r²SCAN gives Mn7Co [Im-3m] a maximum local magnetic moment of 3.70 Bohr magnetons, a saturation magnetization of 0.60 T, an absolute DOS spin polarization at E_F of 19 % and an energy of the lowest non-ferromagnetic order relative to the ferromagnetic state of -199 meV per magnetic atom.

HSE predicts that Y3VO6 [R-3] (remark: the magnetic order is undecided) has a maximum local magnetic moment of 1.59 Bohr magnetons, a saturation magnetization of 0.17 T and an energy of the lowest non-ferromagnetic order relative to the ferromagnetic state of 0.0 meV per magnetic atom.

r²SCAN predicts that FeGa [R-3m] has a maximum local magnetic moment of 2.68 Bohr magnetons, a saturation magnetization of 1.03 T, an absolute DOS spin polarization at E_F of 64 % and an energy of the lowest non-ferromagnetic order relative to the ferromagnetic state of 7 meV per magnetic atom.

r²SCAN+U gives BaVSi2O7 [I4/m] a maximum local magnetic moment of 0.70 Bohr magnetons, a saturation magnetization of 0.00 T and an energy of the lowest non-ferromagnetic order relative to the ferromagnetic state of -2 meV per magnetic atom.

r²SCAN gives Co3Ru [P-6m2] a maximum local magnetic moment of 1.94 Bohr magnetons, a saturation magnetization of 0.00 T, an absolute DOS spin polarization at E_F of 0.00 % and an energy of the lowest non-ferromagnetic order relative to the ferromagnetic state of -24 meV per magnetic atom.

r²SCAN gives LiCaFeN2 [C2/m] a maximum local magnetic moment of 1.78 Bohr magnetons, a saturation magnetization of 0.00 T and an energy of the lowest non-ferromagnetic order relative to the ferromagnetic state of -259 meV per magnetic atom.

r²SCAN predicts that TiIrGe [Ima2] (remark: the magnetic order is undecided) has a maximum local magnetic moment of 0.60 Bohr magnetons, a saturation magnetization of 0.13 T, an absolute DOS spin polarization at E_F of 29 % and an energy of the lowest non-ferromagnetic order relative to the ferromagnetic state of 3 meV per magnetic atom.

r²SCAN predicts that LiMn(CO3)2 [P-1] has a maximum local magnetic moment of 3.35 Bohr magnetons, a saturation magnetization of 0.00 T and an energy of the lowest non-ferromagnetic order relative to the ferromagnetic state of -10 meV per magnetic atom.

r²SCAN predicts that Ba3SnRuO7 [I4mm] (remark: the magnetic order is undecided) has a maximum local magnetic moment of 1.16 Bohr magnetons, a saturation magnetization of 0.14 T, an absolute DOS spin polarization at E_F of 90 % and an energy of the lowest non-ferromagnetic order relative to the ferromagnetic state of 0.0 meV per magnetic atom.

r²SCAN gives CaFe4B4 [P42/n] a maximum local magnetic moment of 1.82 Bohr magnetons, a saturation magnetization of 0.00 T, an absolute DOS spin polarization at E_F of 0.00 % and an energy of the lowest non-ferromagnetic order relative to the ferromagnetic state of -98.7 meV per magnetic atom.

r²SCAN gives Fe9Ga [R-3m] a maximum local magnetic moment of 2.78 Bohr magnetons, a saturation magnetization of 2.27 T, an absolute DOS spin polarization at E_F of 55 % and an energy of the lowest non-ferromagnetic order relative to the ferromagnetic state of 40 meV per magnetic atom.

r²SCAN+U gives La2MnTiO6 [P21/c] a maximum local magnetic moment of 4.18 Bohr magnetons, a saturation magnetization of 0.00 T and an energy of the lowest non-ferromagnetic order relative to the ferromagnetic state of -3 meV per magnetic atom.